| Compound | Space group | System | Method | Remark | Result |
|---|---|---|---|---|---|
| SrAuZnSi$_{2}$ (strontium gold zinc silicide) | I$\bar{4}$m2, no. 119 | - | SevenNet-l3i5 (machine-learned potential) | - | shear modulus (Hill average) 22.94 GPa; Young's modulus (Hill average) 62.40 GPa; elastic constant C11 106.0 GPa; elastic constant C12 42.62 GPa; elastic constant C13 66.20 GPa; elastic constant C33 117.6 GPa |
| Nb2Sn2TeS5Se2 | Cm | - | r2SCAN+rVV10 | - | mean distance from S to its nearest neighbour 2.447 Å; mean distance from Te to its nearest neighbour 2.749 Å |
| Ge4SiC | I-4m2 | neutral C vacancy, 30-atom cell, from the pure elements | DFT-PBEsol | - | defect formation energy -1.17 eV |
| GaAl3N2Sb2 | Cmm2 | S substituting for Sb, 1 in 8 | r2SCAN+SOC | - | density of states within about 0.4 eV of the Fermi level 0.207 states/eV per atom |
| In$_{3}$Sn intermetallic | I4/mmm, no. 139 | - | MACE-MPA-0 (machine-learned potential) | doubtful: it relaxed to a cell whose proportions differ from the given one's by over 8% | lowest optical phonon at the zone centre (negative if imaginary) 44.17 cm⁻¹ |
| Al5 As1 Ga1 P5 | Pm, no. 6 | Sb incorporated on the P sublattice (SbP) (site 3 of 5), substitution level 1/10 | GW (G0W0@HSE06) | - | calculated widest gap near the Fermi level 1.911 eV; calculated gap between filled and empty levels 1.911 eV |
| wurtz-stannite AgCd$_{2}$GaSe$_{4}$ | - | - | PET-OMAD-S+D3(BJ) (machine-learned potential) | - | volume 25.3 Å³/atom |
| GdAl$_{2}$Si$_{2}$ (gadolinium aluminum silicide) | P$\bar{3}$m1, no. 164 | (11$\bar{2}$0) slab, 6.3 Å thick film | r2SCAN+SOC | - | net moment 1.44 μB/atom |
| BaAuSbTe3 | P21/m | - | DFT-PBEsol | doubtful: the gap is so narrow that the bands may be inverted | mean electron mass 0.20 m_e |
| IrCu$_{2}$Al$_{9}$ intermetallic | P4/mmm, no. 123 | neutral Al antisite on the Cu site (AlCu), relative to the pure elements, supercell of 48 atoms | r2SCAN-L | doubtful: it includes the strain energy of another functional's geometry | defect formation energy 0.17 eV |
| Ti2Nb2GaC3 | P63/mmc | - | DFT-PBEsol | - | density of states within about 0.4 eV of the Fermi level 0.449 states/eV per atom |
| CaPt$_{2}$Ga$_{2}$ intermetallic | P4/nmm, no. 129 | neutral Ga antisite on the Ca site (GaCa), relative to the pure elements, supercell of 30 atoms | r2SCAN+SOC | doubtful: it includes the strain energy of another functional's geometry | defect formation energy 2.79 eV |
| niobium carbide | P6$_{3}$/mmc, no. 194 | Ta incorporated on the Nb sublattice (TaNb) (site 1 of 2), substitution level 1/24 | DFT-PBEsol | - | substitution energy -0.02 eV |
| As1 In2 P1 | P3m1, no. 156 | neutral missing P atom (VP) (site 3 of 4), supercell of 48 atoms | DFT-PBEsol | doubtful | net spin moment of the cell 0.244 μB; largest spin moment on one atom 0.018 μB |
| Sr$_{2}$BeP$_{2}$ (strontium beryllium phosphide) | Cmc2$_{1}$, no. 36 | neutral interstitial Be (Be$_{\mathrm{i}}$), relative to the pure elements, supercell of 30 atoms | DFT-PBEsol | - | defect formation energy 1.14 eV |
| Mn$_{2}$GaGe (manganese gallium germanide) | I4mm, no. 107 | (110) slab, 5.7 Å thick film | DFT-r2SCAN | - | surface energy 1.12 J/m2 |
| Ru$_{5}$Ni$_{3}$ intermetallic | P$\bar{6}$m2, no. 187 | (11$\bar{2}$0) slab, 6.6 Å thick film | DFT-HSE06 | - | calculated band gap 0.00 eV |
| zirconium germanate | P4/nbm, no. 125 | - | DFT-PBEsol | - | elastic Debye temperature 543.1 K |
| manganese gallate(110) slab | C2/m, no. 12 | 5.7 Å thick film | r2SCAN+rVV10 | not the ground state | ionization energy 4.64 eV |
| LaZn2GaGe | Imm2 | (010) surface, 4.3 Å film | DFT-r2SCAN | - | surface energy 1.04 J/m2 |
| CaRhSn$_{2}$ intermetallic | Cmcm, no. 63 | (001) slab, 11.2 Å thick film | DFT-r2SCAN | - | work function 4.12 eV |
| Mo$_{2}$RuNi intermetallic | I4/mmm, no. 139 | - | DFT-HSE06 | - | density of states within about 0.2 eV of the Fermi level 0.409 states/eV per atom; mean Fermi velocity 8.202 10⁵ m/s |
| Ca$_{2}$ZrO$_{4}$ (calcium zirconium oxide) | Pbam, no. 55 | (100) slab, 14.2 Å thick film | mTASK | - | ionization energy 5.47 eV |
| HfCo6As4 | P-6m2 | neutral O interstitial, 33-atom cell, from the pure elements | DFT-PBEsol | - | defect formation energy 1.24 eV |